Simulation summary

| crystal | symmetry | case | functional | result | measured |
|---|---|---|---|---|---|
| Pd$_{2}$Si (palladium silicide) | P$\bar{6}$2m, no. 189 | - | r²SCAN | formation enthalpy -0.68 eV per atom | formation enthalpy = -240.2 kJ/mol |
| Zr$_{7}$GeO$_{16}$ | P1, no. 1 | - | the study of doping limits (r2SCAN, against HSE06's band edges) | CBM energy minus n-type Fermi-level pinning energy 1.11 eV; p-type pinning energy relative to the VBM 1.37 eV | - |
| Mn2Al3Si2 | Cm | (001) surface | r²SCAN | r2SCAN-calculated energy of nondissociative adsorption of N$_{2}$ -1.65 eV | - |
| In$_{2}$Se$_{5}$ (indium selenide) | C2/m, no. 12 | - | r2SCAN+rVV10 | mass density 5.35 g/cm3; atomization energy per atom 3.12 eV per atom | - |
| ScTi$_{2}$N$_{3}$ (scandium titanium nitride) | C2/m, no. 12 | element: Ti | r2SCAN, harmonic | r2SCAN frequency of the lowest optical mode at Γ (negative values denote imaginary frequencies) 149 1/cm; highest Γ-point phonon frequency without LO-TO splitting (r2SCAN) 637 1/cm; r2SCAN minimum phonon frequency ω$_{min}$ over cell-doubling modes (< 0 if imaginary) 121 1/cm; r²SCAN minimum phonon frequency (negative if imaginary, otherwise set to 0) 0 1/cm; highest phonon frequency calculated with r2SCAN 637 1/cm; centre of gravity of the r²SCAN vibrational density of states 396 1/cm | - |
| Sc$_{2}$SbS (1 0 2) | Pnma, no. 62 | - | r²SCAN | vacuum work function 3.48 eV | - |
| GaSiO3 | I41/a | - | HSE06 | computed energy band gap 4.41 eV | - |
| intermetallic Sc$_{6}$Pd$_{7}$Al$_{16}$ | Fm$\bar{3}$m, no. 225 | - | r2SCAN+rVV10 | V/N 16.4 Å^3/atom | - |
| In$_{2}$AlSb$_{3}$ (indium aluminum antimonide) | I$\bar{4}$m2, no. 119 | O interstitial defect | the study of a defect (r2SCAN+rVV10, against HSE06's band edges) | ΔH$_{f}$ of the defect at E$_{F}$ = E$_{VBM}$ + E$_{g}$/2 in its most favorable growth limit 2.90 eV; energy to form the interstitial from its elemental reservoir at a mid-gap Fermi level -2.39 eV | - |
| IrWSb4C6O6F26 | P1 | - | r2SCAN+rVV10 | shear modulus μ 8 GPa; tensile modulus 20 GPa | - |
| intermetallic TbTh$_{3}$ | Pm$\bar{3}$m, no. 221 | - | r²SCAN | shear modulus μ 34 GPa; tensile modulus 83 GPa | - |
| intermetallic NaCd$_{2}$In$_{6}$ | P4$_{2}$/mnm, no. 136 | - | r2SCAN+rVV10 | shear modulus μ 7 GPa; tensile modulus 20 GPa | - |